With r2SCAN, we obtain for VRuO4 (Cmmm, No. 65) an atomic volume of 10.1 A^3/atom.
Calculations on Ga4Cu (I4/mmm, No. 139) with vdW-DF-cx yield an atomic volume of 16.8 A^3/atom.
Calculations on CuSrSb (P6_3/mmc, No. 194) with r²SCAN+rVV10 yield an atomic volume of 25.7 A^3/atom.
Calculations on Ta5RhO14 (P2/c, No. 13) with r²SCAN+rVV10 yield an atomic volume of 11.6 A^3/atom.
Calculations on HgBi2Te4 (R-3m, No. 166) with r²SCAN+D4 yield an atomic volume of 33.2 A^3/atom.
With r2SCAN, we obtain for Bi3CaGe3As5O24 (P3, No. 143) an atomic volume of 11.8 A^3/atom.
With r2SCAN, we obtain for ReYB2 (Pnma, No. 62) an atomic volume of 12.6 A^3/atom.
With r2SCAN, we obtain for ordered TlHg0.5Cd0.5O2 (P4/mmm, No. 123) an atomic volume of 14.9 A^3/atom.
With r²SCAN+rVV10, we obtain for W2LiO4IBr4 (P-1, No. 2) an atomic volume of 22.8 A^3/atom.
Calculations on Bi3SbS6 (Pc, No. 7) with r²SCAN+rVV10 yield an atomic volume of 28.7 A^3/atom.
Calculations on Ba3Mn7O10 (Pmmn) with r²SCAN+U yield an atomic volume of 13.8 A^3/atom.
Calculations on RuAsTe (P2_1/c, No. 14) with r2SCAN yield an atomic volume of 19.9 A^3/atom.